Computed values

Na3Li3TePo2 [Imm2]
functional: PET-MAD-S 1.6 (machine-learned potential)
ΔHf: -1.0 eV per atom

In2MnCuF6 [Fm-3m]
functional: OFR2
remark: doubtful: it includes the strain energy of another functional's geometry
ΔHf: -1.9 eV per atom

HfNi2P2 [I4/mmm]
functional: RPA@r2SCAN
ΔHf: -0.7 eV per atom

MoWSi4 [Cmmm]
functional: optB86b-vdW
ΔHf: -0.4 eV per atom

RuWP2 [P6_3/mmc]
functional: PBEsol
ΔHf: -0.5 eV per atom

CrVCoSi [F-43m]
functional: r2SCAN
ΔHf: -0.3 eV per atom

Cu3AuAg [C2/c]
functional: PBEsol
ΔHf: 0.0 eV per atom

PdAl2 [Fm-3m]
functional: RPA@r2SCAN
ΔHf: -0.6 eV per atom

Pt2AgCu [P4mm]
functional: rev-vdW-DF2
ΔHf: 0.0 eV per atom

Rb2CaCdF6 [Fm-3m]
functional: r2SCAN
ΔHf: -3.2 eV per atom

PtCuAg2 [P4mm]
functional: r2SCAN+SOC
ΔHf: 0.0 eV per atom

RbLiHgTe [F-43m]
functional: AM05
ΔHf: -0.6 eV per atom

TaNbTi2C3 [R3m]
functional: HSE06
ΔHf: -0.8 eV per atom

Cr3Ir [Pm-3n]
functional: SevenNet-0 (machine-learned potential)
ΔHf: -0.2 eV per atom

Ca7LaZn2 [Amm2]
functional: PBEsol
ΔHf: 0.0 eV per atom

Ti8Fe2ZnCd [I4/mmm]
functional: MS-PBEl
ΔHf: -0.2 eV per atom